Simulation summary

trigonal lithium gallium telluride (LiGaTe2) in P3m1 was studied in PET-OMat-S (machine-learned potential), where its volume equals 27.7 Å³ per atom.

zinc-blende AlP was studied in r²SCAN, where its mean electronic relative permittivity equals 7.325, its mean lattice thermal conductivity at 300 K equals 104.6 W/(m K), its mean lattice thermal conductivity at 300 K with a single isotope of each element equals 104.6 W/(m K), its long-wavelength refractive index (mean over directions) equals 2.707 and its birefringence (extraordinary less ordinary index) equals 0.000. Experiment gives AlP (F-43m) an electronic permittivity of 7.5 (zinc-blende), a thermal conductivity of 90 W/(m K) (zincblende, 298 K) and a refractive index of 3 (zincblende, 300 K).

Within GGA-PBEsol, L12 Pd3Sn in Pm-3m (+1.2% equibiaxial strain in (001)) is found to have a lowest optical phonon at the zone centre (negative if imaginary) of 106.5 cm⁻¹.

Within HSE, rhombohedral KYSTe in R3m is found to have a formation energy of -1.82 eV per atom.

tetragonal cesium copper carbide (CsCuC2) in P4/mmm was studied in rev-vdW-DF2, where its shear modulus (Hill average) equals 13.02 GPa, its Young's modulus (Hill average) equals 33.97 GPa, its elastic constant C11 equals 25.38 GPa, its elastic constant C12 equals 14.88 GPa and its elastic constant C13 equals 0.22 GPa.

tetragonal intermetallic CuAg2Sn in I4/mmm was studied in r²SCAN, where its density of states within about 0.2 eV of the Fermi level equals 0.262 states/eV per atom.

NiGaO3 in P63/mmc was studied in GGA-PBEsol (remark: without LO-TO splitting), where its highest zone-center phonon equals 718 cm⁻¹.

Within r²SCAN, 2H-SiC (strained +3% in shear between [1-100] and [0001]) is found to have a lowest optical phonon at the zone centre (negative if imaginary) of 271.2 cm⁻¹, a mean lattice thermal conductivity at 300 K of 466.0 W/(m K), a lattice thermal conductivity across the c axis at 300 K of 489.4 W/(m K), a lattice thermal conductivity along the c axis at 300 K of 419.2 W/(m K) and a mean lattice thermal conductivity at 300 K with a single isotope of each element of 525.7 W/(m K). In experiments on unstrained SiC (6H, P63mc), the thermal conductivity is 273 W/(m K) (single crystal, along c, 300 K, semi-insulating). In experiments on unstrained SiC (phase not stated), the thermal conductivity is 5 W/(cm K), or 500 W/(m K) (approximate value). In experiments on unstrained SiC (α, P63mc), the thermal conductivity is 490 W/(m K) (in the basal plane).

Within HSE, Ba2Pd2SiGe5 in Amm2 (+3.6% shear strain between [010] and [100]) is found to have a density of states within about 0.2 eV of the Fermi level of 0.305 states/eV per atom and a shear stress of 0.909 GPa.

Within LDA (VWN), hexagonal intermetallic Mg3Pd2Ag3 in P-62m is found to have a density of states within about 0.2 eV of the Fermi level of 0.339 states/eV per atom.

tetragonal sodium scandium chloride (Na2ScCl5) in P4/mmm was studied in r²SCAN, where its density equals 1.891 g/cm³, its mean distance to the nearest neighbour equals 2.697 Å, its lattice constant a equals 6.977 Å, its lattice constant c equals 4.836 Å and its mean distance from the Na site to its 10 nearest neighbours equals 3.461 Å.

Within GGA-PBEsol, L12 Fe3Ge (+1.6% equibiaxial strain in (001)) is found to have a magnetic moment of 1.56 μB per atom. When unstrained Fe3Ge (cubic L1_2 (ε1), Pm-3m) is measured, the saturation moment per atom is 1.65 μB (0 K).

Within HSE, cubic magnesium scandium oxide (Mg2Sc6O) in Fm-3m (remark: doubtful: it includes the strain energy of another functional's geometry) is found to have a formation energy of -0.67 eV per atom.

Within rigid-ion Morse (force field), LiNbO3-type ZnSnO3 (under uniaxial strain of +0.75% in the [0001] direction) is found to have an energy relative to the unstrained cell of 0.475 meV/atom and a uniaxial stress, positive in tension of 1.834 GPa.

Within AM05, tetragonal rhenium aluminum silicide (ReAlSi) in P4/nmm (remark: doubtful: it includes the strain energy of another functional's geometry) is found to have a formation energy of -0.55 eV per atom.

CaZrIr2Al in I-4m2 was studied in WC, where its volume equals 19.9 Å³ per atom.